compound; symmetry; case; method; relative volume variation [%]
Bi2SbS3; P-3m1; at 2 GPa; DFT-LDA; -2.920
niccolite (NiAs); -; pressure: 7.5 GPa; GGA-PBEsol; -4.268
Sn2Zn4SiGeO12; R3, #146; pressure: 5 GPa; GGA-PBE; -2.508
SnCs2ClI5; I4mm, #107; pressure: 1 GPa; GGA-PBE; -9.662
AgRb5Te3; P-62m, #189; pressure: 4 GPa; r2SCAN meta-GGA; -24.99
Zn3Ge2; P4/mbm, #127; pressure: 8 GPa; GGA-PBE; -10.26
Nb2SrBa3O9; P63/mmc, #194; pressure: 6 GPa; GGA-PBE; -6.162
AlBN2; P3m1, #156; pressure: 3 GPa; PBE+D3(BJ); -6.989